We ran hybrid DFT (HSE06) on a random mixed crystal of Be₀.₉₆₇V₀.₀₃₃Se in F4̄3m and found that its calculated E_gap is 2.1 eV.
When Zr(Sc) in hexagonal yttrium scandate in P6₃cm is calculated with r²SCAN with HSE06 band edges, the emission linewidth at 300 K for hole capture by the 0 charge state is 0.68 eV.
We ran r²SCAN+U on the (001) orthoferrite YFeO₃ surface (top layer O, then 2 O and Y, from the bulk band edges) and found that its CBM depth below vacuum is 2.8 eV.
We ran DFT (r2SCAN) on the (102) tetragonal ordered AgGa₀.₅Al₀.₅S₂ surface in I4̄ (top layer S, then Ag₂GaAlS₂, from the bulk band edges) and found that its ionization energy is 6.2 eV.
We ran PBE0 on a Be(Al)-Be(Al) pair in aluminum nitride (remark: the host may rearrange around Be_Al–Be_Al(+1)) and found that its trap level E_t − E_v (+/−) is 1.26 eV.
When V(Sr) in tetragonal SrMg₃TiN₄ in I4₁/a (growth conditions giving the lowest defect formation energy) is calculated with r²SCAN with HSE06 band edges, the formation energy with the Fermi level at midgap is 2.43 eV.
We ran r²SCAN+U on CuMnVO4 in Cmcm and found that its magnetic moment per atom is 0.0 Bohr magnetons per atom.
When N(Te) in rhombohedral bismuth(III) telluride in R3̄m (6c site (0, 0, 0.21), most favorable growth conditions for this defect) is calculated with r²SCAN+rVV10 with HSE06 band edges, the energy of formation for net charge +1 with the electron chemical potential at the VBM is 4.19 eV, the energy of formation for net charge 0 with the electron chemical potential at the VBM is 3.50 eV and the energy of formation for net charge -1 with the electron chemical potential at the VBM is 3.50 eV.
We ran DFT (r2SCAN) on the (111) surface of C15 LaRu2 in Fd-3m (ending in Ru over La) and found that its E_vac − E_F is 2.6 eV.
We ran DFT (r2SCAN) on vacancy-mediated fluorine diffusion on the oxygen sublattice in tetragonal zirconium dioxide in P4₂/nmc (tetragonal, charge state +3) (remark: The guest and the vacancy have formal charges of one sign, so they may repel, and be kept together only by the definition) and found that its migration barrier within the (0 0 1) plane is 0.60 eV, its highest solute-jump saddle-point energy E_sp is 0.18 eV and its upper bound on the 3D migration barrier is 0.83 eV.
When the (001) triclinic Cs₃MnO₃ surface in P1̄ (top layer O, then Cs, from the bulk band edges) is calculated with hybrid DFT (HSE06) (remark: The ionisation energy lies outside the usual range, so it may be wrong), the CBM depth below vacuum is -0.9 eV.
When F on S's site in Ge2P2S6 in Pc (site 2a at 0.48 0.45 0.28) is calculated with r²SCAN+rVV10 with HSE06 band edges (remark: further charges may be stable), the trap level E_t − E_v (+/−) is 1.29 eV and the trap depth E_c − E_t (+/−) is 1.60 eV.